According to PBEsol, hexagonal CoPd [P-6m2, hexagonal] has a total magnetic moment per atom of 1.12 μB/atom. Experiment gives CoPd (phase not stated) a saturation moment per atom of 1.16 μB.

At the PBE level, the (10-10) surface of Co3Cu3Al2 [R-3m] (4.7 Å film) shows a total magnetic moment per atom of 0.45 μB/atom.

At the PBEsol level, the (010) surface of Y2Mn2AlSb [Amm2] (7.9 Å film) shows a total magnetic moment per atom of 0.83 μB/atom.

According to LDA, O1-CoO2 [P-3m1] has a total magnetic moment per atom of 0.22 μB/atom.

At the r2SCAN level, monoclinic BaCdFe₂O₆Sr₂ [Cm, monoclinic] shows a total magnetic moment per atom of 0.63 μB/atom.

At the PBE+U level, tetragonal CdFeO₂ [I4₁22, tetragonal] shows a total magnetic moment per atom of 1.00 μB/atom.

At the PBE level, hexagonal CoCu [P-6m2, hexagonal] shows a total magnetic moment per atom of 0.76 μB/atom.

According to LDA, a sheet of CrPI [R3m] (2 layers) has a total magnetic moment per atom of 0.67 μB/atom.